Computed values

| crystal | symmetry | system | theory | remark | result |
|---|---|---|---|---|---|
| V_O–2H complex near the interface of a-Al₂O₃ on a-In₃GaZn₂O₈ | - | 0.4 angstroms inside the Al₂O₃ (amorphous) from interface 1 | HSE06 hybrid DFT | one site in one model; the passivant doesn't stay bonded at the defect | net spin polarization N↑ − N↓ in charge state +3 1 μB; largest atomic Hirshfeld spin population, on H, charge state +3 0.64 μB |
| pristine NiSi(010) in the Pnma setting with b as the smallest lattice parameter | - | Cl atom (in Cl2HSi; bonded to Si) of reacted SiHCl3 (split into Cl2HSi (on Ni and Si) and Cl (on Si)), adsorbed at a surface density of 0.89 × 10¹⁴ per cm² | r²SCAN ΔSCF on r²SCAN+rVV10 geometries | its lab check passed, but had no case like this; the thin slab distorts; the surface is metastable, as it has a lower form; other products may be lower | Cl 2p3/2 core-level binding energy (CLBE, Fermi-level reference, aligned to one measured peak) 199.52 eV |
| the aqueous equilibrium [WO2F3(H2O)]⁻ ⇌ [WO2F3(OH)]²⁻ + H⁺ | - | - | r²SCAN-D4/SMD//B3LYP-D4 with no outer waters and a literature proton hydration energy | the same calculation in ωB97M-V/SMD missed its lab check; the method's mean absolute error on like measurements is 4.0 log units | pK_a at 25 °C 8.0 |
| anatase TiO₂ co-doped with 2 Sc and 1 Mo on Ti sites per 16 formula units | - | lowest-energy configuration in the search, zero-stress geometry, symmetry P4̄m2, a ≤ b along the parent anatase axes, single-domain crystal at constant strain, 0 K | DFT-LDA | the same calculation in r2SCAN+rVV10 missed its lab check; functionals disagree over twofold along one direction; the soft mode is very sensitive to the pseudopotentials | average static dielectric constant 48.8; static relative permittivity along the a axis 61.3; static dielectric constant along b 61.3; static relative permittivity along the c axis 23.8 |
| polar orthorhombic (Pca21) HfO2 | - | clamped to the polar phase's (001) plane at -2% biaxial strain, in its own lowest orientation | HSE06 on r²SCAN+rVV10 geometries | not checked against measurements | computed electronic band gap 6.1 eV |
| a-In–Ga–Zn–O with cation ratio In:Ga:Zn = 3:1:1 | - | O atom (neighbours Ga at 1.89 Å (which has 5 O), Ga at 1.93 Å (5 O), In at 2.33 Å (4 O), In at 2.35 Å (6 O); 3.44 Å from the defect) at an O vacancy (charge +1; the missing O was bonded to 4 In; nearest metals In at 2.2 Å, In at 2.2 Å, In at 2.3 Å, In at 2.3 Å and Ga at 3.8 Å) | r2SCAN meta-GGA | a learned potential made the glass; it may ionize in a larger cell; this form is never the stable one in HSE06 | site-projected s spin magnetisation (PAW sphere) 0.004 electrons; p spin population ρ_p inside the atom's PAW sphere 0.033 electrons |
| ZrAl₃ (112) | I4/mmm | outer planes as cut: Al2/AlZr/Al2/AlZr at depths of 0.0/0.7/1.3/2.0 Å, axes: 4.0 × 4.0 × 17.3 Å | optB88-vdW//rev-vdW-DF2 | not checked against measurements | surface energy per unit area (at mid-range chemical potentials) 1.5 J/m2 |
| adlayer of N(CH₃)₂ on the Al termination of RuAl(100) | - | A = 1.07 nm² | rev-vdW-DF2 | not checked against measurements | Ē_f per adsorbate (θ = 6.5 nm⁻², zero of energy: CH₄(g), NH₃(g), H₂(g)) 1.69 eV |
| free pair of neutral calcium and copper atoms | - | lowest-energy electronic solution found, head-on encounter, energy as E_CM | scalar-relativistic r²SCAN | not checked against measurements | minimum interatomic separation R_min in a collision at 1 eV 1.795 Å; minimum interatomic separation R_min in a collision at 3 eV 1.653 Å; minimum interatomic separation R_min in a collision at 10 eV 1.420 Å; minimum interatomic separation R_min in a collision at 30 eV 1.188 Å; minimum interatomic separation R_min in a collision at 100 eV 0.928 Å; minimum interatomic separation R_min in a collision at 300 eV 0.706 Å |
| amorphous InGaZnO4 (cooled at 3 K/ps) | - | - | r2SCAN meta-GGA | a learned potential made the glass | mean net Bader charge of In 1.95 e; mean net Bader charge of Ga 1.94 e; mean net Bader charge of Zn 1.31 e; mean net Bader charge of O -1.30 e |
| AA-stacked bilayer MoS₂ (parallel, AbA AbA) | - | vertical pressure P_z = 2 GPa, site labels in bottom-up order, uppercase anions | r²SCAN+rVV10 | not checked against measurements | ΔH relative to AbA BcB 130.88 meV per unit cell; interlayer distance between facing atomic planes 3.463 Å |
| gas-phase reaction BiH3 + NH3 → BiH2(NH2) + H2 | - | - | transition-state theory on r²SCAN-D4//PBE0-D3(BJ) | not checked against measurements; the barrier from the reactants' complex may be much higher | log10(k_obs/s⁻¹) under pseudo-first-order conditions, 100 Pa co-reactant, 200 °C -13.9; log10(k_obs/s⁻¹) under pseudo-first-order conditions, 100 Pa co-reactant, 300 °C -10.8; log10(k_obs/s⁻¹) under pseudo-first-order conditions, 100 Pa co-reactant, 400 °C -8.6 |
| antipolar orthorhombic Pbca HfO₂ with a barium cation fraction of 3.12% and a compensating oxygen-vacancy concentration of 1.56% of O sites | - | Hf₃₁BaO₆₃ SQS supercell, one configuration, matched to the polar phase's (001) plane at +1% biaxial strain, own lowest-energy orientation | r²SCAN+rVV10 | - | cell volume normalized per cation site 33.44 Å3; mean biaxial stress (tension positive) 2.1 GPa |
| gaseous SiH3Ph | - | name: phenylsilane | CCSD(T)//ωB97X-D3(BJ) | not checked against measurements | vertical ionization energy 9.38 eV; adiabatic ionization energy (AIE) 9.11 eV |
| HfSiO₄ | I4₁/amd | substitutional boron impurity at the silicon site, charge -1, D2d symmetry, local vibrational mode: the 2nd highest of 3, 2-fold degenerate, in a phonon gap | r2SCAN meta-GGA | its lab check passed, but had no case like this | harmonic vibrational frequency shift on substituting ¹⁰B for the defect's ¹¹B 26.4 cm-1 |
| cyclo[C(CH(CH3)2)CHCH2C(CH3)CHCH] adsorbed on Ru(0001) | - | - | rev-vdW-DF2 | this method missed its lab check | ΔE_form (ref. CH₄(g) and H₂(g)) 5.94 eV |
| Si(100) (2×1) surface with two H per dimer, one on each dimer atom | - | reaction Si-H* + MoOCl4 → Si-MoOCl3* + HCl (ligand exchange on a hydrogen-ended surface), surface supercell of 1.18 nm² | r²SCAN+rVV10 | not checked against measurements | reaction energy ΔE, separated reactants → separated products 0.05 eV; reaction energy for the lowest-energy site found, between separated reactants and separated products -0.04 eV; reaction energy excluding product desorption (separated reactants to adsorbed products) -0.09 eV; E_des of the gaseous product 0.14 eV |
| Hf-site co-substituted SrHfO₃ perovskite (1 Ga + 1 Nb, 8-f.u. cell) | - | lowest arrangement found, stress-free, space group P-1, pseudocubic axes a ≤ b ≤ c, single domain at 0 K and fixed strain | r²SCAN+rVV10 with PBEsol's Born charges and ε∞ | this method missed its lab check | average static dielectric constant 33.5; static relative permittivity along the a axis 33.9; static dielectric constant along b 31.9; static relative permittivity along the c axis 34.8 |
| aqueous oxidation of the Si-Si bond of Si(OH)-Si at a corner of a ten-atom cage cut from silicon and capped with H, as on a (111) face (a cluster model of silicon) by H2O2 | - | 3 additional explicit water molecules, 1 M etchant, stepwise oxidation | LC-ωPBE-D3(BJ)/SMD//B3LYP-D4 | this method missed its lab check | complexation free energy at 25 °C (reactant complex minus separated reactants) 15.8 kJ/mol; relative Gibbs energy of intermediate 1 (adduct, 25 °C, separated reactants = 0) 89.8 kJ/mol; relative Gibbs energy of TS2 (hydrogen transfer, 25 °C, separated reactants as zero) 100.0 kJ/mol; G_rel of intermediate 2 (adduct, 25 °C, reference: reactants at infinite separation) 84.5 kJ/mol; Gibbs energy of the third transition state relative to the separated reactants (Si-O forms, Si-Si breaks, O-O breaks and 2 H transfers, 25 °C) 111.9 kJ/mol; free energy of the product complex with respect to the isolated reactants at 25 °C -474.3 kJ/mol |
| bare alpha-Al₂O₃ (0001) | - | surface Al atom (bonded to 3 O, and to N of the adsorbate; 0.5 Å above the adsorbate-free surface's top heavy atom) beside the adsorbed product of the step Hf(NEtMe)4 → Hf(NEtMe)3* + NEtMe*, adsorbed at a surface density of 0.73 × 10¹⁴ per cm² | HSE06 ΔSCF on r²SCAN+rVV10 geometries | its lab check passed, but had no case like this; its calibration, in a metal, may not carry over; the product may have lower forms | binding energy E_b of the aluminum 2p3/2 level with respect to the vacuum level of the surface without adsorbates (calibrated to one measured line) 77.00 eV |
| amorphous HfO2 between W(110) electrodes with 6.2 more O per nm² | - | O atom (bonded to 4 Hf at 2.09 to 2.26 Å; 3.6 Å into the amorphous HfO2 from the electrode's outer plane) in a stack | r²SCAN ΔSCF | atoms' shifts narrowly missed their lab check; one small model of the interface; the stack has a lower, rebuilt form; the oxide's binding energies are probably too high | O 1s core-electron binding energy (CEBE) from the Fermi level, with one-line calibration to experiment 531.15 eV |
| gaseous MoCl2(OMe) | - | name: dichloro(methoxo)molybdenum | ωB97M-V without VV10//ωB97X-D3(BJ) | - | magnitude of the dipole moment 3.05 D |
| the Σ3 (77-2)/(1 1 10)[1-10] asymmetric tilt grain boundary in bcc Nb | - | - | r2SCAN meta-GGA | - | nearest-neighbour Nb–Nb spacing (minimum) 2.49 Å |
| Mo | Im-3m | adsorbed atomic N on the (110) surface, unreconstructed, with the step along [1-11], on the vicinal (5 4 -1) surface with terraces 11.5 Å wide, one N per 8.1 Å of step, with N at the step, bonded to 1 Mo of the terrace, 2 Mo of the step's foot and 1 Mo of the step's edge | DFT (PBEsol) | - | Δz above the unrelaxed step-edge atoms -0.92 Å; lateral distance from the unrelaxed step edge (positive towards the lower terrace) 2.10 Å; shortest N-Mo interatomic distance 2.04 Å |
| N at the Σ5 (001) twist grain boundary in fcc Cu | - | interstitial, 1.56 solute atoms per nm² | r²SCAN + Landauer transport | this method missed its lab check on pure metals' clean boundaries; may not be converged | additional specific resistance due to the solute 0.143 fΩ m²; AR 0.301 fΩ m²; 1 − T̄ (T̄ = mean electron transmission probability) 25.0 %; Landauer conductance per unit cross-sectional area 0.8299 ×10¹⁵ S/m² |
| pseudomorphic Al on bare cubic TaN(100) | - | - | DFT (PBEsol) | the same calculation in r2SCAN+rVV10 missed its lab check on wetting; depends on the slab's thickness, as the crystal is unstable; a layer relaxed to another structure in this method; a soft, vacancy-free slab, unlike the real crystal; the slab's layers can slide, which moves energies by 0.2 eV | energy per atom to add ML 2, referenced to strain-free bulk metal 0.14 eV |
| diffusion of palladium atoms along the Σ9 coincidence-site-lattice symmetric tilt boundary (221)[11̄0] in fcc gold | - | - | r2SCAN meta-GGA | this method missed its lab check; may depend on the cell's width | activation energy difference relative to bulk diffusion, along the easiest direction -0.29 eV; activation energy of the triple product sδD_gb minus that of bulk diffusion (easiest direction) -0.25 eV |
| aqueous cleavage of the Si-O bond of Si(OH)2-O in the ring Si(OH)2O(Si(OH)2O)3 (a cluster model of SiO2) by HF | - | 3 additional explicit H₂O, etchant at 1 mol L⁻¹, associative reaction path | PBE0-D3(BJ)/SMD//B3LYP-D4 | this method missed its lab check; in ωB97M-V/SMD it lies below a neighboring minimum, so is no barrier from that side | relative Gibbs energy of TS2 (hydrogen transfer, 25 °C, separated reactants as zero) 28.4 kJ/mol; TS3 free energy referenced to the free reactants (H transfer, 25 °C) 32.5 kJ/mol |
| O-Hf2 dangling bond near the amorphous-HfO₂/monolayer-WSe₂ heterointerface | - | 1.5 Å into the amorphous HfO2 from interface 1, total charge 0, reaction: O-H + H′2 → O-H′ + HH′ | HISS | one path at one site in one model; not checked against measurements | E_a (forward) 2.07 eV; reverse activation energy 1.99 eV; energy of reaction (final minus initial state) 0.08 eV |
| a-In₂O₃ | - | O atom (bonded to 3 In; to 4 In without the defect; 3.74 Å from the defect) at interstitial H (charge -1; as a hydroxyl; nearest metals In at 2.6 Å, In at 2.7 Å, In at 2.8 Å, In at 2.9 Å and In at 2.9 Å) | LAK on r²SCAN geometries | such values missed their lab check; a learned potential made the glass; it may ionize in a larger cell; metals trap two of the electrons, and in HSE06 such forms are almost never as stable as charge +1; includes a lasting rearrangement of the glass | C_Q (e²qQ/h) of ¹⁷O 2.40 MHz |
| bare Cu2O(111) | - | reaction Cu(OCH3)* + H* (on O) → Cu vacancy holding 1 H + Cu(OCH3)(g) at a top Cu atom (originally bonded to 1 O), 1.24 nm² cell | HSE06-D3(BJ)//r²SCAN+rVV10 | not checked against measurements; its electronic state is in doubt | energy cost of releasing the etch product from the surface into the gas phase 3.35 eV |
| aqueous oxidation of the Si-H bond of Si(OSiH3)3-H (a cluster model of silicon's native oxide) by ClO⁻ | - | 3 additional explicit water molecules, 1 M etchant, stepwise oxidation | r²SCAN-D4/SMD//B3LYP-D4 | this method missed its lab check; the change with temperature is unreliable | log10 of the Eyring rate constant per bond (s⁻¹) at 80 °C and 1 M etchant 5.2 |